First-principles data

| Formula | Space group | Case | Theory | Remark | Result |
|---|---|---|---|---|---|
| monoclinic Ba₅Se₂I₆ | C2/m, No. 12 | - | r2SCAN+rVV10 | - | ΔEf -2.24 eV/atom |
| orthorhombic HfZr₂VS₈ | C222, No. 21 | - | DFT-PBEsol | - | ΔEf -1.23 eV/atom |
| L12 NbRu₃ | Pm-3m, No. 221 | -1.2% uniaxial strain along [110] | DFT-r2SCAN | doubtful | strain energy Es 2.246 meV per atom |
| tetragonal Ba₂TaGeO₆ | P4/mmm, No. 123 | on the lattice of Ba2TaSnO6 | MACE-MPA-0 (machine-learned potential) | - | elastic constant C44 65.01 GPa; ν (Hill average) 0.253; polycrystalline P-wave velocity 5.083 km s⁻¹; speed of sound (shear waves, polycrystal) 2.921 km s⁻¹; θD^el 391.3 K |
| tetragonal TaW₅Mo₄ | P4/mmm, No. 123 | - | DFT-PBEsol | - | average volume per atom 15.7 A^3/atom |
| monoclinic SrBa₄O₅ | C2/m, No. 12 | - | DFT-PBEsol | - | D_calc 5.978 g cm⁻³; average distance from each atom to its closest neighbor 2.652 Å; lattice parameter a 12.73 Å; unit-cell parameter b 3.826 Å; c lattice constant 9.406 Å; angle between the a and c axes of the conventional cell 119.6 degrees |
| monoclinic NaTlIn₂Cl₄ | P2/m, No. 10 | - | PET-OMat-S (machine-learned potential) | - | incompressibility 20 GPa |
| monoclinic ScInGaAlAs₄ | Pm, No. 6 | at 2 GPa | DFT-r2SCAN | - | d_max from Ga to its first coordination shell 2.465 Å; relative volume change -2.858 % |
| Co4PdNi | Amm2 | - | DFT-PBEsol | - | average DOS within approximately ±0.2 eV of the Fermi level 0.893 states/eV per atom; spin polarization near the Fermi level -67.23 %; largest local spin magnetic moment μ_spin 1.719 μ_B |
| monoclinic In₂Ge₂O₇ | C2/m, No. 12 | at 9 GPa | DFT-r2SCAN | doubtful | hole conductivity effective mass (directional harmonic mean) 1.779 mₑ |
| HfSnSe4 | P-3m1 | - | rev-vdW-DF2 | without LO-TO splitting | top zone-centre optical mode 253 cm-1 |
| Ba3As2S8 | P-3m1 | -1.5% biaxial strain in the (0001) plane | DFT-r2SCAN | - | calculated bandgap energy 1.50 eV |